| formula | case | method | remark | net Ru growth per cycle (300 °C) [atoms/nm²] |
|---|---|---|---|---|
| three-step thermal ALD of Ru on the Ru(0001) surface with sequential RuF₅, NH₃ and H₂ exposures | doses: 10 Pa for 2 s then 100 Pa for 10 s then 100 Pa for 10 s, with 5 s purges | a mean-field microkinetic model on r2SCAN+rVV10//rev-vdW-DF2 (worse than guessing on published processes) | this model missed its lab check; no growth of Ru; that may be false, as this functional puts deposition too far uphill; a gap in growth may be false, as a full layer can jam in the model | 0.039 |